First-principles data

| formula | system | functional | remark | total adsorption energy of the two co-adsorbed reactants (negative for exothermic adsorption) [eV] |
|---|---|---|---|---|
| low-cristobalite SiO<sub>2</sub>(101) carrying 4.9 single silanol (≡Si–OH) sites per nm² | etch step (*NH)SiF2(CH3) + HF(g) + NH3(g) → *NH2 + NH3(g) + SiF3(CH3)(g) (HF breaking the last Si-N back bond, with NH3 as the proton's relay), 1.63 nm² cell | HSE06-D3(BJ)//r²SCAN+rVV10 with a CCSD(T) cluster correction | not checked against measurements; a proton is already shared or passed in the adsorbed state | -1.50 |